[MACE-MPA-0 (machine-learned potential)] In2CoSc3 (P4/mmm, no. 123), at 10 GPa: mean atomic volume = 18.2 Å³/atom
[v2-sregTM] Ag5Te2Se (C2/c, no. 15), +2.4% biaxial strain in the (001) plane: calculated band-gap energy = 0.00 eV
[r2SCAN] MgY2Pd3 (P4/mmm) (remark: doubtful: the k-mesh, or the interpolation on it, may be too coarse): lattice parameter a = 3.413 angstrom, c lattice constant = 10.11 angstrom
[PET-OMAD-S (machine-learned potential)] VW4C3 (I4/mcm) (remark: without LO-TO splitting): top zone-centre optical mode = 686 cm-1
[PBEsol] NiCoBa2Sb2 (P-6m2, no. 187): ΔH_f = -0.48 eV/atom
[vdW-DF-C09] Rh3IrAl4 (P4/mmm), at 5 GPa: mean atomic volume = 13.1 Å³/atom
[HSE06] KScSSe (R3m): calculated band-gap energy = 2.49 eV
[rVV10] Mo2HfSe4Te2 (Cm, no. 8): density of states N(E) averaged over approximately E_F ± 0.2 eV = 0.492 states/eV per atom
[HSE06+D3(BJ)] 1T-titanium disulphide, +4.5% shear strain between [1-100] and [11-20] (remark: doubtful): calculated band-gap energy = 0.40 eV; vs measured: unstrained TiS2 (CdI2 type, P-3m1): band gap = 0.3 eV (single crystal)
[BEEF-vdW] SnHgLi2S2Se2 (Fmm2, no. 42): calculated band-gap energy = 0.99 eV
[PBEsol] SnRh (Pnma, no. 62), +1.2% biaxial strain in the (100) plane: density of states N(E) averaged over approximately E_F ± 0.2 eV = 0.446 states/eV per atom, strain energy per atom = 2.112 meV/atom, average of the two in-plane principal stresses (tension taken as positive) = 1.619 GPa
[PBEsol] HgMg3SSe3 (Pm, no. 6): effective mass of electrons = 0.15 mₑ
[HSE06] Cu3AsSe4 (Pm, no. 6), on the lattice of Cu3AsS4: calculated band-gap energy = 0.00 eV; vs measured: unstrained Cu3AsSe4 (I-42m): band gap = 0.88 eV (298 K)
[LDA] CdSr2O3 (I4/mmm, no. 139): calculated E_g^dir = 1.673 eV
[PET-OMat-S (machine-learned potential)] InAu2PdAg (P3m1, no. 156): bulk modulus = 96 GPa
[PBEsol] In2GaBP4 (I-42m), on the lattice of In2GaBAs4: G_VRH = 41.80 GPa, E_Hill = 96.90 GPa, second-order elastic constant C11 = 87.38 GPa, second-order elastic constant C12 = 22.92 GPa, second-order elastic constant C13 = 27.16 GPa